compound	symmetry	case	theory	remark	result	experiment
Ti₃Te₄(110) surface	C2/m	3.6 Å thick film	DFT (PBEsol)	-	N(E) within ~0.2 eV of E_F 1.909 states/eV per atom	-
NbO	Pm3̄m	Nb-site Ba, 1 of 12 replaced	r2SCAN meta-GGA	-	N(E) within ~0.4 eV of E_F 0.315 states/eV per atom	-
CaIrO3-type MgSiO₃	-	Mg-site Ge, 1 of 6 replaced	DD-RSH-CAM	-	calculated maximum bandgap in the neighbourhood of the Fermi energy 6.254 eV; calculated electronic gap between occupied and empty levels 6.254 eV	undoped MgSiO3 (enstatite, Pbca): band gap = 8.8 eV (300 K, normal-incidence specular reflectance)
H₃CdSI₃	P1	isolated sheet, N = 2 layers	rVV10	doubtful	CBM depth below vacuum 3.44 eV	-